First-principles data

Within PBEsol on HSE06 geometries, Hf on Al's site next to interstitial H in wurtzite AlN [P63mc] (charge +1, spin 1/2, about Cs symmetry, nucleus: Al with 4 N at 1.88 to 1.90 Å, 3.91 Å from the atom with the most spin, mean of 2 alike) (remark: this charge is never the stable one; the isotropic part lacks core polarization) is found to have an a_iso(²⁷Al) of 27.6 MHz and a ²⁷Al dipolar hyperfine coupling b (A_∥ = a_iso + 2b) of 3.19 MHz.